PBE0-D3(BJ)//ωB97X-D3(BJ) predicts that the gas-phase dissociative ionization e⁻ + cyclopentanone → C5H7O⁺ (SMILES O=C1[CH]CCC1) (rearranged) + H + 2 e⁻ has a minimum energy thermochemically required for the reaction at 0 K of 11.46 eV.
CCSD(T)//ωB97X-D3(BJ) predicts that the gas-phase ion-pair formation e⁻ + GeH2(PH3) → GeH(PH3)⁺ + H⁻ + e⁻ (remark: not checked against measurements) has a minimum energy thermochemically required for the reaction at 0 K of 8.98 eV.